Compound, Case, Theory, Remark, Binding energy to a neighbouring Ti vacancy (positive if they attract) [eV], Barrier to hop into a neighbouring Ti vacancy [eV], Activation energy of the vacancy hop relative to Ti's own (barrier difference less binding) [eV]
Ti-site V in amorphous TiN, mean over sites, r²SCAN, not checked against measurements; a learned potential made the glass; sites were chosen for an easy hop of the host's atom, 0.01, 1.24, -0.12